Within SevenNet-0 (machine-learned potential), ordered AgCl0.75Br0.25 in I-42m is found to have a formation energy of -0.51 eV/atom.